Crystal	Symmetry	System	Functional	N(E) within ~0.2 eV of EF [states/eV per atom]
orthorhombic Th-Pd compound ThPd(001)	#62	thickness t = 14.5 Å	rVV10	1.005